Simulation summary

## AgAu2 (space group #62), (100) slab, d_slab = 8.7 Å
HISS results
remark: doubtful: the k-mesh, or the interpolation on it, may be too coarse
work function φ: 4.50 eV

## TaCuGa2 (space group P4/mmm), Mo substituting for Ta, 1 in 8
DFT (r2SCAN) results
D(E) averaged from about 0.4 eV below to about 0.4 eV above E_F: 0.253 states/eV per atom

## Fe2Co3Pt (space group P4/mmm), neutral Co vacancy (14-fold site), 24-atom cell, from the pure elements
DFT (r2SCAN) results
ΔE_f: 2.23 eV

## Cs2HgK2Sb2 (space group #166), (11-20) slab, d_slab = 6.1 Å
HISS results
computed bandgap energy: 1.26 eV

## La2MgNi3Sb4 (space group #115), neutral missing La atom (VLa), 30-atom supercell, elemental reference states
r2SCAN+rVV10 results
ΔE_f: 3.65 eV

## CdSiSb2 (space group I-42d)
DFT (r2SCAN) results
cell parameter a: 6.393 angstrom
c-axis lattice parameter: 11.88 angstrom

## Ca3MgPd8 (space group R3m), Ti substituting for Ca (next to 3 Ca, 1 Mg and 12 Pd), 1 in 12
hybrid DFT (HSE06) results
D(E) averaged from about 0.4 eV below to about 0.4 eV above E_F: 0.402 states/eV per atom
electron spin polarization in an energy window around E_F: 1.64 %
total spin moment m_s of the cell: 1.675 Bohr magnetons
maximum local spin moment: 1.205 Bohr magnetons

## GaSc2Te (space group #63)
PET-OMat-S (machine-learned potential) results
lowest optical phonon frequency at Γ (imaginary shown as negative): 55.48 cm-1

## GaLa3MnS7 (space group #173), Se-for-S substitution (SeS) (site 1 of 3), 1/14 substitution
DFT-PBEsol results
remark: not the ground state
substitution energy: 0.51 eV

## Hf3S8Te2Zr2 (space group #8), isolated sheet, 2L
r2SCAN+D3(BJ) results
computed smallest valence-to-conduction band gap at the same k-point: 0.330 eV

## FeGa (space group #166), Mg-for-Ga substitution (MgGa) (site 1 of 3), 1/13 substitution
DFT-PBEsol results
D(E) averaged from about 0.4 eV below to about 0.4 eV above E_F: 0.743 states/eV per atom
electron spin polarization in an energy window around E_F: -31.17 %
total spin moment m_s of the cell: 23.18 Bohr magnetons
maximum local spin moment: 2.084 Bohr magnetons

## Hf2WTiO8 (space group Imm2), (010) surface, 10.1 Å film
DFT (r2SCAN) results
average nearest-neighbour interatomic distance: 1.957 angstrom
distance between the top and bottom atomic planes of the slab: 9.277 angstrom
min. internuclear distance: 1.817 angstrom

## AlB2-type B2Y, Nb-for-Y substitution (NbY), 1/18 substitution
DFT (r2SCAN) results
cell parameter a: 3.283 angstrom
c-axis lattice parameter: 3.838 angstrom
average distance from the dopant site to its 12 nearest neighbors: 2.628 angstrom
relative change in volume per atom: -1.667 %

## PtS2Se2Ta (space group #156)
r2SCAN+SOC results
D(E) averaged from about 0.4 eV below to about 0.4 eV above E_F: 0.295 states/eV per atom

## Ge2Bi2Se5 (space group Cm), (010) surface, 5.7 Å film
DFT-PBEsol results
E_vac − E_CBM: 3.57 eV

## Cu5NiPt2 (space group #55), neutral missing Cu atom (VCu) (site 2 of 3), periodic cell with 32 atoms
rVV10 results
D(E) averaged from about 0.4 eV below to about 0.4 eV above E_F: 0.832 states/eV per atom

## CdIr8Mg5Si2 (space group #38)
DFT-PBEsol results
ΔE_f: -0.36 eV per atom

## FeMn2Ni8Pt (space group #8)
hybrid DFT (HSE06) results
remark: doubtful: it includes the strain energy of another functional's geometry
ΔE_f: -0.32 eV per atom

## Cu2FeSe4Si (space group #42), neutral Cu-on-Fe antisite defect (CuFe), periodic cell with 32 atoms
DFT-PBEsol results
average outward breathing displacement of the defect's nearest neighbours: -0.003 angstrom
max. displacement of host atoms: 0.044 angstrom

## ordered In0.5Al0.5Sb (space group #160), (11-20) slab, d_slab = 9.0 Å
HSE06@PBE results
E_vac − E_CBM: 3.66 eV

## ordered Hf1.5Zr0.5Mn (space group #123), neutral Hf interstitial (Hf_i), 24-atom supercell, elemental reference states
SevenNet-l3i5 (machine-learned potential) results
ΔE_f: 4.18 eV

## Y2Sc4InN7 (space group Imm2), neutral N vacancy (site 1 of 7), 28-atom cell, from the pure elements
PET-OMAD-S (machine-learned potential) results
ΔE_f: 2.48 eV

## Al4As2InSb3 (space group #8)
SevenNet-0+D3(BJ) (machine-learned potential) results
θ_D^el: 229.8 K

## InScZr4 (space group #65), (010) slab, d_slab = 14.1 Å
hybrid DFT (HSE06) results
remark: doubtful: it includes the strain energy of another functional's geometry
surface energy: 2.13 J/m²